- cubic Co₄NbTa (No. 216): DFT (PBEsol) mean density of states in a window of roughly ±0.2 eV centred on EF 1.502 states/eV per atom, spin polarization around the Fermi energy -5.84 %
- trigonal VMnAsSb (No. 156): DFT (PBEsol) net spin moment 0.88 μ_B/atom
- hexagonal Ni₆BSi₂ (No. 189): DFT (PBE) lattice parameter a 6.134 angstrom, lattice constant c 2.855 angstrom, volumetric mass density 7.481 g/cm^3, mean nearest-neighbour distance 2.237 angstrom; vs expt.: a = 6.105, c = 2.895 Å (Fe2P type)
- Ge3C5 (P-43m): LAK calculated minimum direct band gap 2.285 eV
- trigonal Sc₂CaSi₂O₈ (No. 165), -2.4% (0001) biaxial strain: DFT (PBE) strain-induced change in total energy 6.549 meV/atom, half-trace of the in-plane stress tensor (compression negative) -2.860 GPa
- Al4As3Sb (R3m), at 8 GPa: DFT (PBE) CBM effective mass 0.31 m₀
- tetragonal CrZrNbN₃ (No. 107), +0.5% (001) biaxial strain: DFT (PBE) (remark: doubtful: differences from other cells or methods may come from unequal k-meshes, smearings or other settings) largest atomic spin magnetic moment 2.199 μB
- B2 FeCo (No. 221), -1% [110] uniaxial strain: MEAM (force field) strain-induced change in total energy 0.729 meV/atom, tension-positive uniaxial stress -1.963 GPa